vdW-DF3-opt1 predicts that a (010)-oriented surface of Mg₂Rh (space group Cmcm) (13.6 Å film) has a DOS within ~0.2 eV of EF of 0.310 states/eV per atom.

r2SCAN+rVV10 gives BaScSn (space group P4/nmm) a DOS within ~0.2 eV of EF of 1.142 states/eV per atom.

HISS gives a (001)-oriented slab of MgTaGe (about 14 Å thick (on the ordered crystal's own axes), with In for the outermost Mg) a DOS within ~0.2 eV of EF of 0.468 states/eV per atom.

r2SCAN+rVV10 predicts that a (10-10)-oriented surface of PdNi₅ (space group P-3m1) (4.4 Å film) has a DOS within ~0.2 eV of EF of 1.069 states/eV per atom, a degree of spin polarisation around EF of -73.04 % and a largest local magnetic moment (spin contribution) of 1.038 Bohr magnetons.

HISS gives the (100) surface of Sr2Ag2Ga (space group C2/c) (10.0 Å film) a DOS within ~0.2 eV of EF of 0.495 states/eV per atom.

MS-B86bl predicts that a (100)-oriented surface of AgCu₉ (space group Cmmm) (7.3 Å film) (remark: doubtful: the k-mesh, or the interpolation on it, may be too coarse) has a DOS within ~0.2 eV of EF of 0.308 states/eV per atom.

MS-B86bl gives a (010)-oriented slab of Ti₅TaCo₆ (about 12 Å thick ({110} on the underlying cubic axes), with Pt for the outermost Co) a DOS within ~0.2 eV of EF of 0.682 states/eV per atom, a degree of spin polarisation around EF of 55.34 % and a largest local magnetic moment (spin contribution) of 1.383 Bohr magnetons.

HSE06 gives a (110)-oriented surface of Ta₂MoPd (space group P4/mmm) (11.4 Å film) (remark: doubtful) a DOS within ~0.2 eV of EF of 0.546 states/eV per atom.

WC gives a (110)-oriented surface of Ba₂Mg₃Pt₂ (space group C2/m) (8.0 Å film) a DOS within ~0.2 eV of EF of 0.486 states/eV per atom.

PBEsol predicts that a (110)-oriented surface of ScTi₂Co₃ (space group P4/mmm) (8.4 Å film) has a DOS within ~0.2 eV of EF of 0.723 states/eV per atom and a largest local magnetic moment (spin contribution) of 0.000 Bohr magnetons.

optB88-vdW gives a (100)-oriented surface of Hf₂PtGa₂ (space group C2/m) (9.0 Å film) a DOS within ~0.2 eV of EF of 0.780 states/eV per atom.

r2SCAN predicts that a (11-20)-oriented surface of TiNbC (space group R3m) (6.2 Å film) has a DOS within ~0.2 eV of EF of 0.875 states/eV per atom.

optB88-vdW gives the (101) surface of Ir3Ga2Al (space group P4/mmm) (8.6 Å film) a DOS within ~0.2 eV of EF of 0.336 states/eV per atom.

HSE06 gives a (110)-oriented surface of Ca₂MgAu (space group P4/mmm) (7.6 Å film) (remark: doubtful) a DOS within ~0.2 eV of EF of 0.729 states/eV per atom.

PBEsol predicts that SrRuRhSi₂ (space group I-4m2) has a DOS within ~0.2 eV of EF of 0.446 states/eV per atom, an isotropic shear modulus μ (Hill approximation) of 73.63 GPa, an isotropic Young's modulus in the Voigt–Reuss–Hill (VRH) scheme of 178.0 GPa, an elastic stiffness c11 of 228.3 GPa, an elastic stiffness c12 of 94.15 GPa and an elastic stiffness c13 of 55.02 GPa.

PBEsol+SOC predicts that NpOs2Si2 (space group I4/mmm) has a DOS within ~0.2 eV of EF of 1.502 states/eV per atom, a largest local magnetic moment (spin contribution) of 2.707 Bohr magnetons and a magnitude of the largest atomic orbital magnetic moment of 2.987 Bohr magnetons.

WC predicts that a (110) film of TiTaWAl (about 12 Å thick, with Ga for the outermost Al) has a DOS within ~0.2 eV of EF of 0.760 states/eV per atom.

r2SCAN+rVV10 gives TiAuAl (space group I4mm) a DOS within ~0.2 eV of EF of 0.500 states/eV per atom and a mean Fermi velocity ⟨vF⟩ of 4.366 10⁵ m/s.

HSE03 gives the (11-20) surface of Ti2SnN (space group P63/mmc) (6.3 Å film) a DOS within ~0.2 eV of EF of 0.349 states/eV per atom.

BLYP predicts that a (100)-oriented surface of SnZn₂Sb₂ (space group I4cm) (4.2 Å film) (remark: doubtful) has a DOS within ~0.2 eV of EF of 0.389 states/eV per atom.

PBEsol gives a (010)-oriented surface of CaLa₂Zn (space group Immm) (10.8 Å film) a DOS within ~0.2 eV of EF of 1.225 states/eV per atom.

r2SCAN gives the (110) surface of Rh2CuAl (space group Fm-3m) (6.3 Å film) a DOS within ~0.2 eV of EF of 0.849 states/eV per atom.

HSE06 gives a (11-20)-oriented surface of Ti₃MoC₃N (space group R3m) (7.6 Å film) a DOS within ~0.2 eV of EF of 0.256 states/eV per atom.

TM predicts that Sm2O2S (space group P-3m1) has a DOS within ~0.2 eV of EF of 1.101 states/eV per atom, a degree of spin polarisation around EF of 100 % and a largest local magnetic moment (spin contribution) of 4.938 Bohr magnetons.

PBEsol predicts that a (010)-oriented surface of Ba₂ZnAl₂ (space group Immm) (10.3 Å film) has a DOS within ~0.2 eV of EF of 0.995 states/eV per atom.

MVS predicts that a (110)-oriented surface of B27-titanium monoboride (4.1 Å film) has a DOS within ~0.2 eV of EF of 0.653 states/eV per atom.

HSE06 predicts that the (10-10) surface of Co5Al (space group P-62m) (7.4 Å film) (remark: doubtful: the cells may be in different spin or electronic states, so their differences needn't come from the stated change) has a DOS within ~0.2 eV of EF of 0.264 states/eV per atom, a degree of spin polarisation around EF of -9.26 % and a largest local magnetic moment (spin contribution) of 2.070 Bohr magnetons.

r2SCAN gives the (110) surface of Pd8ZnIn2 (space group C2/m) (11.7 Å film) a DOS within ~0.2 eV of EF of 0.394 states/eV per atom.

LDA predicts that Y₄SiAs₂Se (space group I-4m2) has a DOS within ~0.2 eV of EF of 0.172 states/eV per atom.

AM05 predicts that a (100)-oriented slab of Ti₆RuFe (about 11 Å thick ({110} on the underlying tetragonal axes), with Mn for the outermost Fe) has a DOS within ~0.2 eV of EF of 1.166 states/eV per atom.

r2SCAN+SOC gives In₅PAs₄ (space group I4/mmm) a DOS within ~0.2 eV of EF of 0.503 states/eV per atom.

r2SCAN gives a (001)-oriented surface of iron diantimonide (space group Pnnm) (6.2 Å film) (remark: doubtful: the average over energy may be far from the value at the Fermi level itself, and can even change the other way) a DOS within ~0.2 eV of EF of 0.807 states/eV per atom.